[PBEsol+SOC] (110)-oriented TiMnCoGe surface in F4̄3m, No. 216, 4.1 Å thick film (remark: doubtful): work function = 4.30 eV
[HSE06] Hf2Au3 in I4/mmm, (110) surface, 9.8 Å film (remark: doubtful: it includes the strain energy of another functional's geometry): surface energy = 1.36 J/m²
[GGA-PBEsol] Ag₂CuAl₂ in R3m, No. 160, palladium incorporated on the copper sublattice, site fraction 1/7: density of states within about 0.4 eV of the Fermi level = 0.304 states/eV per atom
[MS-B86bl] CuBiSe₂ in Pnma, No. 62 (remark: doubtful: it includes the strain energy of another functional's geometry): formation energy = -0.16 eV per atom; vs expt.: CuBiSe2 (phase not stated): formation enthalpy -105.9 kJ/mol (298 K, EMF)
[mBEEF] Ca₂In₃ in Fdd2, No. 43, lead incorporated on the indium sublattice (site 1 of 2), site fraction 1/18 (remark: doubtful: it includes the strain energy of another functional's geometry): substitution energy = 0.01 eV
[HSE06] ordered Hf₀.₇₅Ti₀.₂₅P, thin (112̄0)-oriented layer, ~7 Å thick, outermost P replaced by As: theoretical band gap = 0.00 eV
[r²SCAN+rVV10] MnCo₂Se₆ in C2/m, No. 12: lowest optical phonon at the zone centre (negative if imaginary) = 67.23 cm⁻¹
[GGA-PBEsol] Ag₈SbP₂ in C2/m, No. 12: density of states within about 0.4 eV of the Fermi level = 0.241 states/eV per atom
[HSE06] Ni₂VPO₇ in Cm, No. 8: lattice constant a = 6.295 Å, lattice constant b = 8.402 Å, lattice constant c = 4.717 Å
[rVV10] MnS₂ (manganese disulphide) in Pm, No. 6, neutral copper interstitial, cell size N_atoms = 24: density of states within about 0.4 eV of the Fermi level = 0.457 states/eV per atom, spin polarisation near the Fermi level = 7.92 %, net spin moment of the cell = 0.166 μB, largest spin moment on one atom = 2.644 μB
[HSE06] Ti₅Al₂N₃ in R3̄m, No. 166, neutral titanium self-interstitial, 40 atoms per supercell, pure elements as reference (remark: doubtful: it includes the strain energy of another functional's geometry): formation energy = 4.46 eV
[HSE06] (100)-oriented wurtzite-derived beryllium silicon nitride surface, 5.0 Å thick film: electron affinity = 2.23 eV
[GGA-PBEsol] Mg2PdO4 in Cmmm: mean electronic relative permittivity = 4.853, long-wavelength refractive index (mean over directions) = 2.203
[GGA-PBEsol] ZrTa₅Al₂C₄ in P3̄m1, No. 164, titanium incorporated on the tantalum sublattice (site 3 of 3), site fraction 1/20: substitution energy = -0.76 eV
[PET-MAD-S 1.6+D3(BJ) (machine-learned potential)] ordered Rb₀.₅K₀.₂₅Na₀.₂₅PbSb in Cm, No. 8: formation energy = -0.42 eV per atom
[r²SCAN] Mg2MnI6, sheet: lattice constant a = 7.233 Å, height between the outermost atoms = 3.324 Å
[PET-OMAD-S+D3(BJ) (machine-learned potential)] InSb₃Se₂Te₄ in Pm, No. 6: shear modulus (Hill average) = 22.22 GPa, Young's modulus (Hill average) = 57.99 GPa, highest zone-centre vibration of the computed cell = 180.4 cm⁻¹, Poisson's ratio (Hill average) = 0.305
[WC] Ba2MgH6 in Fm-3m, Sb substituting for Mg, 1 in 8 (remark: doubtful: it includes the strain energy of another functional's geometry): substitution energy = 4.84 eV
[GGA-PBEsol] V₄AlC₂ in Cmcm, No. 63: density of states within about 0.4 eV of the Fermi level = 0.639 states/eV per atom
[GGA-PBEsol] (110)-oriented Sc₂Zr₂O₇ surface in C2/m, No. 12, 15.8 Å thick film: electron affinity = 3.02 eV
[MACE-MPA-0 (machine-learned potential)] ScGa₂InO₆ in C2/c, No. 15: elastic Debye temperature = 485.0 K
[HSE06] (010)-oriented GaAl₂PSb₂ surface in Cm, No. 8, 4.2 Å thick film: theoretical band gap = 2.19 eV
[r²SCAN] YPtSi in Pnma, No. 62, hafnium incorporated on the yttrium sublattice, site fraction 1/8: density of states within about 0.4 eV of the Fermi level = 0.352 states/eV per atom
[HSE06] HfIr2Ga in Fmmm: density of states within about 0.4 eV of the Fermi level = 0.171 states/eV per atom, shear modulus (Hill average) = 111.0 GPa, Young's modulus (Hill average) = 288.4 GPa, Poisson's ratio (Hill average) = 0.299, longitudinal speed of sound in a polycrystal = 4.787 km/s, transverse speed of sound in a polycrystal = 2.562 km/s